First-principles data

Ta at the Σ5 (001) twist grain boundary in fcc Rh, most stable site, one solute atom per 0.72 nm² / r2SCAN / r_min(Ta–Rh) measured from the solute 2.63 Å / Ta solute charge from Bader analysis 1.63 e / site volume of the Ta solute from Voronoi tessellation 13.8 Å³
Ta at the Rh(111)/α-Al2O3(0001) coincidence interface with Al-terminated α-Al2O3, minimum-energy site, areal solute density 1/0.75 nm⁻², commensurate 3:1 surface cells, θ = 30°, ε(Al2O3) = -2.2%, -2.2% / r2SCAN (remark: an idealized interface, with no sites tried inside the Al2O3; the host has moments that may be an artifact) / r_min(Ta–Rh) measured from the solute 2.64 Å / site volume of the Ta solute from Voronoi tessellation 13.6 Å³